DFT results

Calculations on cubic Sr3SnO(100) deposited on cubic TaN(100) with r²SCAN+rVV10 yield a work of separation W_sep of 1.36 J m-2, a smallest cross-interface atomic separation of 2.09 angstrom and a Φ(film) − Φ(substrate) of -0.111 eV.
With r²SCAN+rVV10, we obtain for rhombohedral RbTbS2(0001) deposited on NaCl-type NaH(100) a work of separation W_sep of 0.126 J m-2, a smallest cross-interface atomic separation of 3.00 angstrom and an interface dipole potential of -0.646 eV.
With r²SCAN+rVV10, we obtain for face-centered cubic Ag(111) deposited on tetragonal Pd4S(100) a work of separation W_sep of 2.90 J m-2, a smallest cross-interface atomic separation of 2.72 angstrom and a Φ(film) − Φ(substrate) of -0.300 eV.
Calculations on GaSb/Al0.5625Ga0.4375Sb on Al0.3125Ga0.6875Sb(001) with HSE06 with spin–orbit coupling yield a conduction-band edge of the second layer above that of the first layer of 0.410 eV, a valence-band edge of the first layer above that of the second layer of 0.269 eV, a calculated energy gap of the first layer of 0.557 eV and a calculated energy gap of the second layer of 1.24 eV.
With r²SCAN+rVV10 with HSE06 band edges, we obtain for Fm-3m Ac(100) on Pmc21 InGaN2(100) [wurtzite (11-20)] (remark: this method failed a lab check: a barrier's change between two metals on one substrate) a Schottky barrier to the conduction band of 0.210 eV and a Schottky barrier to the valence band of 1.38 eV.
Calculations on CdZn4S5 (P3m1) with DFT-r2SCAN yield an adhesion work on the Ag(001) surface (r2SCAN meta-GGA) of 0.58 J m-2.
With r²SCAN+rVV10, we obtain for apatite Ca5P3O12F(10-11) deposited on rhombohedral Al2O3(01-12), lattice match 2 a work of separation W_sep of 1.14 J m-2, a smallest cross-interface atomic separation of 1.82 angstrom and an interface dipole potential of -1.54 eV.
Calculations on hexagonal WS2(0001) deposited on rhombohedral KDyS2(0001) with r²SCAN+rVV10 yield a work of separation W_sep of 0.268 J m-2, a smallest cross-interface atomic separation of 3.14 angstrom and an interface dipole potential of 2.24 eV.
Calculations on a CuAu(101) coating on HfSiO4(101) with r²SCAN+rVV10 with HSE06 band edges yield a Schottky barrier to the conduction band of 4.13 eV.
Calculations on Pm-3m BaZrO3(100) on Pm-3m SrZrO3(100) with r²SCAN+rVV10 yield a work of separation W_sep of 2.76 J m-2, a smallest cross-interface atomic separation of 2.06 angstrom and an interface dipole potential of 0.891 eV.
Calculations on α-BaCu2Se2(100) deposited on tetragonal Si3Ge(210) [diamond structure (310)] with r²SCAN+rVV10 with HSE06 band edges yield a valence-band edge of the film above that of the substrate of -0.301 eV and a conduction-band edge of the film above that of the substrate of 0.564 eV.
Calculations on Fm-3m MgO(100) on F-43m CdS(100) with r²SCAN+rVV10 with HSE06 band edges yield a valence-band edge of the film above that of the substrate of -0.711 eV and a conduction-band edge of the film above that of the substrate of 3.87 eV.
With r²SCAN+rVV10 with HSE06 band edges, we obtain for Fm-3m CeO2(111) on Cm B4C(010) a valence-band edge of the film above that of the substrate of -1.58 eV and a conduction-band edge of the film above that of the substrate of -1.88 eV.
Calculations on Nb on AlGaAs2(110) with DFT-r2SCAN yield a γ_int of 0.386 J m-2.
With r²SCAN+rVV10, we obtain for cubic Sc2O3(100) deposited on tetragonal AgTaF6(001) a work of separation W_sep of 1.75 J m-2, a smallest cross-interface atomic separation of 1.87 angstrom and an interface dipole potential of -1.17 eV.
With r²SCAN+rVV10 with HSE06 band edges, we obtain for Pm-3m CsPbBr3(110) on Pn-3m Cu2O(110) a valence-band edge of the film above that of the substrate of 0.627 eV and a conduction-band edge of the film above that of the substrate of -0.303 eV.
With r²SCAN+rVV10 with HSE06 band edges, we obtain for B2 LiTl(111)/rhombohedral Ga2O3(0001) (remark: this method failed a lab check: a barrier's change between two metals on one substrate) a Schottky barrier to the conduction band of 1.51 eV and a Schottky barrier to the valence band of 3.13 eV.
With r²SCAN+rVV10, we obtain for an In(001) contact to single-layer BiOI an ideal work of separation (unrelaxed) of 0.315 J m-2, an interface distance d of 3.51 angstrom, a contact work function of 3.94 eV and a change in E_vac after adding the 2D layer of 0.381 eV.
Calculations on tetragonal BaHI(001) deposited on cubic Ge(111) with r²SCAN+rVV10 with HSE06 band edges yield a valence-band edge of the film above that of the substrate of -1.99 eV and a conduction-band edge of the film above that of the substrate of 0.831 eV.
With r²SCAN+rVV10, we obtain for a TaS2 contact to single-layer MoS2 an ideal work of separation (unrelaxed) of 0.301 J m-2, an interface distance d of 3.31 angstrom, a contact work function of 6.14 eV and a change in E_vac after adding the 2D layer of -0.191 eV.
Calculations on I4/mmm Rb2HgO2(110) on Fd-3m Si(110), fit 4 with r²SCAN+rVV10 with HSE06 band edges yield a valence-band edge of the film above that of the substrate of -2.28 eV and a conduction-band edge of the film above that of the substrate of 0.00174 eV.
Calculations on cubic Sc2O3(110) deposited on cubic HfO2(110) with r²SCAN+rVV10 yield a work of separation W_sep of 3.30 J m-2, a smallest cross-interface atomic separation of 2.04 angstrom and an interface dipole potential of -0.369 eV.
With r²SCAN with HSE06 band edges, we obtain for a-SiO2 with an Au3Ti overlayer (remark: a learned potential made the glass; doubtful) a Schottky barrier to the valence band of 4.93 eV.
With r²SCAN+rVV10, we obtain for Cmcm Ta3N5(001) on I41/amd TiO2(101) a work of separation W_sep of 1.71 J m-2, a smallest cross-interface atomic separation of 2.06 angstrom and an interface dipole potential of -1.02 eV.
Calculations on rhombohedral ZrTaC2 (zirconium tantalum carbide) (R-3m) with DFT-r2SCAN yield a cell volume per atom of 12.0 Å³ per atom.
Calculations on rhombohedral Sb2Te3(0001) deposited on tetragonal GeO2(100) with r²SCAN+rVV10 yield a work of separation W_sep of 0.247 J m-2, a smallest cross-interface atomic separation of 3.14 angstrom and an interface dipole potential of -0.833 eV.
Calculations on orthorhombic GeS(100) deposited on orthorhombic BaZnF4(010), lattice match 2 with r²SCAN+rVV10 yield a work of separation W_sep of 0.364 J m-2, a smallest cross-interface atomic separation of 2.66 angstrom and an interface dipole potential of 0.207 eV.
Calculations on trigonal Se(10-10) deposited on cubic Si(111) with r²SCAN+rVV10 with HSE06 band edges yield a valence-band edge of the film above that of the substrate of -0.131 eV and a conduction-band edge of the film above that of the substrate of 0.328 eV.
With r²SCAN+rVV10 with HSE06 band edges, we obtain for HfO2(001) (Pbca) deposited on rhombohedral Al2O3(01-12) a valence-band edge of the film above that of the substrate of 0.210 eV and a conduction-band edge of the film above that of the substrate of -1.98 eV.
Calculations on calcite-type gallium borate with DFT-HSE06 yield a HSE06 Fermi surface complexity factor for electrons of 1.2, a HSE06 conduction-band effective mass in the light-mass direction of 0.45 m₀, a HSE06 electron effective mass along the heaviest direction of 1.59 m₀, a minimum same-k energy spacing from the lowest conduction band to the next near the conduction band minimum in HSE06 of 2.14 eV, an assured electron Fermi-surface complexity factor Nv*K* at the HSE06 level of 1.2 and an assured conduction-band density of states effective mass at the HSE06 level of 0.67 m₀.
With r²SCAN+rVV10, we obtain for Pnma PtSi(100) on Pmc21 AlInN2(100) [wurtzite (11-20)], fit 2 (remark: this method failed a lab check: work of separation) a work of separation W_sep of 3.14 J m-2.
With DFT-r2SCAN, we obtain for a (301)-oriented surface of tetragonal Pm2YSi2 (promethium yttrium silicide) (P4/mbm) a surface energy per unit area of 1.26 J m-2.